Calculated properties

A freestanding 0.38 nm (100) film of Rh in Fm-3m, cubic (2 atomic layers, 300 K, current along [001]) was studied in r2SCAN (remark: not checked against measurements; magnetic here, unlike the bulk, perhaps spuriously; functionals differ widely on its moments), where its ballistic conductance per width equals 9.50 G₀/nm, its ballistic conductance per cross-sectional area equals 1.93 ×10¹⁵ S/m², its ratio to the bulk's ballistic conductance per area equals 0.814, its ratio to the bulk's conductivity (at the same constant relaxation time) equals 0.578 and its share of the ballistic conductance in the majority spin channel equals 36 %.
An O atom (bonded to 4 Ga; 3.10 Å from the defect) at interstitial H (charge +1; as a hydroxyl; nearest metals Ga at 2.5 Å, Ga at 2.5 Å, Ga at 2.7 Å, Ga at 3.3 Å and Ga at 3.5 Å) in amorphous ternary oxide containing indium and gallium in a mole ratio of 1 to 2 was studied in LAK on r²SCAN geometries (remark: such values missed their lab check; a learned potential made the glass), where its quadrupole coupling C_Q of ¹⁷O equals 1.92 MHz.
The reaction Ge2H6(g) → GeH3* + GeH3* (dissociative adsorption) at the two atoms of one dimer (bare Ge and bare Ge) on otherwise H-terminated Ge(001)-(2×1) (2.56 nm² cell) was studied in HSE06-D3(BJ)//r²SCAN+rVV10 (remark: r2SCAN+rVV10 missed its lab check on barriers; other bonds change too; the product isn't quite the equation's), where its reverse barrier equals 1.05 eV.
the gas-phase dissociative ionization e⁻ + SiFBrI2 → SiFBrI + I⁺ + 2 e⁻ was studied in B2GP-PLYP-D3(BJ)//ωB97X-D3(BJ) (remark: not checked against measurements), where its thermochemical threshold energy at 0 K equals 13.29 eV.
Within ωB97M-V/SMD//B3LYP-D4 with no outer waters, [SnF5(H2O)]- in aqueous media (octahedral, singlet) is found to have an intrinsic atomic orbital charge on Sn of 2.16 e, a mean intrinsic atomic orbital charge per F ligand of -0.67 e, an intrinsic atomic orbital charge on the water ligand of 0.21 e and an intrinsic atomic orbital charge on the most positive H of 0.452 e.
Within r2SCAN, an O atom (neighbours Ga at 1.88 Å (which has 4 O), Zn at 2.04 Å (4 O), In at 2.11 Å (5 O), Zn at 2.37 Å (4 O); 2.05 Å from the defect) at an O vacancy (charge +2; the missing O was bonded to 2 In and 2 Zn; nearest metals Zn at 2.1 Å, In at 2.3 Å, In at 2.4 Å, Zn at 2.6 Å and Ga at 3.2 Å) in InGaZnO4 (amorphous) (remark: not checked against measurements; a learned potential made the glass; without the cell's charged background, about 0.2 eV higher per unit of positive charge; with the core hole its sign may differ) is found to have an initial-state O 1s binding-energy shift (relative to its element's mean in the defect-free film) of 0.68 eV and an initial-state O 1s binding-energy shift (relative to the same atom without the defect) of 0.90 eV.
Within r2SCAN, an intact O2 molecule in the interstitial space of amorphous In–Ga–Zn oxide (In/Ga/Zn = 2/1/1) (at a site beside a void where it rests at charge 0 as a triplet O2 molecule, with O bonded to In at 2.54 Å, In at 2.57 Å, and O bonded to no metal) (remark: a learned potential made the glass; not checked against measurements, and a related check on crystals missed; one site in one model; includes a lasting rearrangement of the glass) is found to have a transition level below conduction band (0/-2) of 0.67 eV and a transition level below conduction band (-1/-2) of 0.53 eV.
the gas-phase dissociation pyrazine⁺ → C4H3N2 (SMILES [c]1cnccn1) + H⁺ was studied in ωB97M-V//ωB97X-D3(BJ) (remark: not checked against measurements), where its dissociation energy at 0 K equals 8.73 eV.
Within PBE0-D3(BJ)//ωB97X-D3(BJ), neutral loss of PH3 on electron ionization of gaseous SiH2(PH3) (products: SiH2⁺ + PH3 + 2 e⁻) (remark: not checked against measurements) is found to have a thermochemical threshold energy at 0 K of 10.15 eV.
Within transition-state theory on r²SCAN+rVV10, tetrakis(dimethylamido)hafnium adsorbed on a full inhibitor layer of acetic acid (bound by AcOH + OH* → C2H3O2* + H2O; 3.4 per nm²), less one molecule per cell, on amorphous SiO2 with 4.1 OH per 100 Å² of surface (1.45 nm² cell) (remark: not checked against measurements; one patch of a glass that a learned potential made; the slab has a lower form; with estimated vibrations) is found to have a log10 of the rate constant of molecular desorption in s⁻¹ (150 °C) of 11.6.
P21/c monoclinic Hf0.5Zr0.5O2 with 12.5% La and 6.25% Ce cation-site substitution and 3.12% compensating O-site vacancies (stress-free, one quasi-random Hf13Zr13La4Ce2O62 cell) was studied in LDA (remark: not checked against measurements), where its mean optical permittivity equals 5.21.
A surface W atom (bonded to H and 10 W; level with the adsorbate-free surface's top heavy atom; one of 2 alike) beside reacted Hf(NMe2)4 (split into C8H23HfN4 (on W) and H (on W)) on adsorbate-free W(110) (coverage 0.88 per nm²) was studied in r²SCAN ΔSCF on r²SCAN+rVV10 geometries (remark: its lab check passed, but had no case like this; other products may be lower), where its core-level W 4f7/2 binding energy (from the Fermi level, calibrated to one measured line) equals 31.16 eV, its core-level W 4f7/2 binding-energy shift (relative to the substrate's own line) equals -0.23 eV, its initial-state part of the W 4f7/2 shift (relative to the substrate's own line) equals -0.13 eV and its final-state (screening) part of the W 4f7/2 shift (relative to the substrate's own line) equals -0.10 eV.